Calculated properties

| formula | space group | system | method | defect formation energy [eV] |
|---|---|---|---|---|
| rhombohedral Ca₂SnBiO₆ (calcium tin bismuth oxide) | R3, rhombohedral | neutral antisite bismuth on the calcium sublattice (Bi_{Ca}) (site 2 of 2), vs. pure elements, 30 atoms/cell | PET-OMAD-S (machine-learned potential) | 3.19 |
| rhombohedral ordered Cd₀.₃₇₅Zn₀.₆₂₅Te | R3m, rhombohedral | neutral tellurium-site vacancy (V_{Te}) (site 2 of 8), vs. pure elements, 48 atoms/cell | PET-OMat-S+D3(BJ) (machine-learned potential) | 2.70 |